Calculated properties

Crystal	Case	Functional	Remark	Result
amorphous Ga-Zn mixed oxide with a molar Ga-to-Zn ratio of 2:1	O atom (bonded to 2 Ga and 2 Zn; 3.72 Å from the defect) at an O vacancy holding two H (charge +2; as one H on metal and a hydroxyl; the missing O was bonded to 2 Ga and 1 Zn; nearest metals Zn at 1.7 Å, Ga at 1.8 Å, Ga at 3.1 Å, Ga at 3.3 Å and Ga at 3.3 Å)	r2SCAN	not checked against measurements; a learned potential made the glass; includes a lasting rearrangement of the glass; without the cell's charged background, about 0.2 eV higher per unit of positive charge; with the core hole its sign may differ	initial-state O 1s binding-energy shift (relative to its element's mean in the defect-free film) 0.59 eV; initial-state O 1s binding-energy shift (relative to the same atom without the defect) 0.45 eV
amorphous In-Ga-Zn oxide (In:Ga:Zn = 1:2:1)	interstitial H (charge -1; with two electrons trapped on metals)	r2SCAN	not checked against measurements; a learned potential made the glass; without the cell's charged background, about 0.2 eV higher per unit of positive charge; with the core hole its sign may differ; some sites may ionize in a larger cell; most sites include a lasting rearrangement of the glass; most sites are probably less stable than at charge +1	initial-state O 1s binding-energy shift (averaged over the O other than a hydroxyl's within 4 Å of the defect, relative to the same atoms without it, mean over 33 sites) -0.04 eV; initial-state O 1s binding-energy shift (averaged over the O other than a hydroxyl's within 4 Å of the defect, relative to the same atoms without it, lowest of 33 sites) -0.32 eV; initial-state O 1s binding-energy shift (averaged over the O other than a hydroxyl's within 4 Å of the defect, relative to the same atoms without it, highest of 33 sites) 0.24 eV
amorphous In-Zn mixed oxide with a molar In-to-Zn ratio of 1:5	O atom (bonded to 1 In and 2 Zn; to 1 In and 3 Zn without the defect; 2.85 Å from the defect) at an O vacancy holding one H (charge -1; as H on metal; the missing O was bonded to 1 In and 3 Zn; nearest metals Zn at 1.6 Å, Zn at 1.9 Å, In at 2.1 Å, Zn at 2.5 Å and Zn at 3.1 Å)	r2SCAN	not checked against measurements; a learned potential made the glass; it may ionize in a larger cell; metals trap two of the electrons, and in HSE06 such forms are almost never as stable as charge +1; without the cell's charged background, about 0.2 eV higher per unit of positive charge; with the core hole its sign may differ	initial-state O 1s binding-energy shift (relative to its element's mean in the defect-free film) -0.17 eV; initial-state O 1s binding-energy shift (relative to the same atom without the defect) -0.07 eV
amorphous phase of In-Ga-Zn-O with 2:3:1 cation stoichiometry	O atom (bonded to 2 In and 2 Ga; 3.05 Å from the defect) at interstitial H (charge -1; as a hydroxyl; nearest metals Ga at 2.4 Å, Ga at 2.5 Å, In at 2.6 Å, Ga at 2.8 Å and In at 3.2 Å)	r2SCAN	not checked against measurements; a learned potential made the glass; the structure isn't a minimum in HSE06; metals trap two of the electrons, and in HSE06 such forms are almost never as stable as charge +1; without the cell's charged background, about 0.2 eV higher per unit of positive charge; with the core hole its sign may differ	initial-state O 1s binding-energy shift (relative to its element's mean in the defect-free film) 0.16 eV; initial-state O 1s binding-energy shift (relative to the same atom without the defect) -0.14 eV
amorphous In-Ga mixed oxide with a molar In-to-Ga ratio of 2:1	O atom (neighbours In at 2.08 Å (which has 5 O), In at 2.11 Å (5 O), In at 2.18 Å (6 O); 2.24 Å from the defect) at an O vacancy (charge +2; the missing O was bonded to 3 In; nearest metals In at 2.2 Å, In at 2.3 Å, In at 2.5 Å, In at 3.4 Å and In at 3.4 Å)	r2SCAN	not checked against measurements; a learned potential made the glass; without the cell's charged background, about 0.2 eV higher per unit of positive charge; with the core hole its sign may differ	initial-state O 1s binding-energy shift (relative to its element's mean in the defect-free film) 0.68 eV; initial-state O 1s binding-energy shift (relative to the same atom without the defect) 0.63 eV
a-InGaZnO4 cooled at a rate of 3 × 10¹² K/s	O atom (bonded to 1 In, 2 Ga and 1 Zn; to 1 In, 1 Ga and 2 Zn without the defect; 3.15 Å from the defect) at an O vacancy (charge +2; the missing O was bonded to 2 In and 1 Ga; nearest metals Ga at 2.3 Å, In at 2.5 Å, Zn at 2.6 Å, In at 2.9 Å and Zn at 3.2 Å)	r2SCAN	not checked against measurements; a learned potential made the glass; includes a lasting rearrangement of the glass; without the cell's charged background, about 0.2 eV higher per unit of positive charge; with the core hole its sign may differ	initial-state O 1s binding-energy shift (relative to its element's mean in the defect-free film) 0.39 eV; initial-state O 1s binding-energy shift (relative to the same atom without the defect) 0.51 eV
amorphous In-Ga mixed oxide with a molar In-to-Ga ratio of 1:1	O atom (bonded to 4 In; 3.12 Å from the defect) at an O vacancy holding one H (charge +1; as H on metal; the missing O was bonded to 2 In and 1 Ga; nearest metals Ga at 1.7 Å, In at 2.2 Å, In at 2.3 Å, In at 3.6 Å and In at 3.7 Å)	r2SCAN	not checked against measurements; a learned potential made the glass; without the cell's charged background, about 0.2 eV higher per unit of positive charge; with the core hole its sign may differ	initial-state O 1s binding-energy shift (relative to its element's mean in the defect-free film) 0.72 eV; initial-state O 1s binding-energy shift (relative to the same atom without the defect) 0.29 eV
amorphous In-Ga mixed oxide with a molar In-to-Ga ratio of 3:1	O atom (bonded to 2 In and 1 Ga; 2.62 Å from the defect) at interstitial H (charge -1; as a hydroxyl; nearest metals Ga at 2.3 Å, In at 2.4 Å, Ga at 2.6 Å, In at 2.6 Å and In at 3.4 Å)	r2SCAN	not checked against measurements; a learned potential made the glass; it may ionize in a larger cell; metals trap two of the electrons, and in HSE06 such forms are almost never as stable as charge +1; without the cell's charged background, about 0.2 eV higher per unit of positive charge; with the core hole its sign may differ	initial-state O 1s binding-energy shift (relative to its element's mean in the defect-free film) 0.14 eV; initial-state O 1s binding-energy shift (relative to the same atom without the defect) 0.00 eV
amorphous phase of In-Ga-Zn-O with 1:1:2 cation stoichiometry	O atom (bonded to 1 Ga and 2 Zn; 2.55 Å from the defect) at interstitial H (charge +1; as a hydroxyl; nearest metals In at 2.7 Å, In at 2.8 Å, Zn at 2.9 Å, Zn at 2.9 Å and Ga at 3.1 Å)	r2SCAN	not checked against measurements; a learned potential made the glass; without the cell's charged background, about 0.2 eV higher per unit of positive charge; with the core hole its sign may differ	initial-state O 1s binding-energy shift (relative to its element's mean in the defect-free film) 0.17 eV; initial-state O 1s binding-energy shift (relative to the same atom without the defect) 0.10 eV
amorphous In-Zn oxide (In:Zn = 1:2)	O atom (bonded to 1 In and 3 Zn; to 2 In and 2 Zn without the defect; 3.62 Å from the defect) at interstitial H (charge -1; as a hydroxyl; nearest metals In at 2.5 Å, In at 2.6 Å, In at 2.8 Å, In at 2.9 Å and In at 3.3 Å)	r2SCAN	not checked against measurements; a learned potential made the glass; metals trap two of the electrons, and in HSE06 such forms are almost never as stable as charge +1; includes a lasting rearrangement of the glass; without the cell's charged background, about 0.2 eV higher per unit of positive charge; with the core hole its sign may differ	initial-state O 1s binding-energy shift (relative to its element's mean in the defect-free film) -0.37 eV; initial-state O 1s binding-energy shift (relative to the same atom without the defect) -0.21 eV
amorphous phase of In-Ga-Zn-O with 2:1:3 cation stoichiometry	O atom (bonded to 1 Ga and 3 Zn; 2.92 Å from the defect) at interstitial H (charge +1; as a hydroxyl; nearest metals Ga at 2.5 Å, In at 2.5 Å, Ga at 2.8 Å, Zn at 2.9 Å and In at 2.9 Å)	r2SCAN	not checked against measurements; a learned potential made the glass; without the cell's charged background, about 0.2 eV higher per unit of positive charge; with the core hole its sign may differ	initial-state O 1s binding-energy shift (relative to its element's mean in the defect-free film) 0.74 eV; initial-state O 1s binding-energy shift (relative to the same atom without the defect) 0.03 eV
amorphous In-Ga-Zn oxide (In:Ga:Zn = 1:1:4)	O atom (bonded to 1 In, 1 Ga and 1 Zn; 3.00 Å from the defect) at an O vacancy holding one H (charge +1; as H on metal; the missing O was bonded to 1 In, 1 Ga and 2 Zn; nearest metals Ga at 1.8 Å, Zn at 2.0 Å, In at 2.5 Å, Zn at 2.6 Å and Ga at 3.2 Å)	r2SCAN	not checked against measurements; a learned potential made the glass; without the cell's charged background, about 0.2 eV higher per unit of positive charge; with the core hole its sign may differ	initial-state O 1s binding-energy shift (relative to its element's mean in the defect-free film) 0.15 eV; initial-state O 1s binding-energy shift (relative to the same atom without the defect) 0.29 eV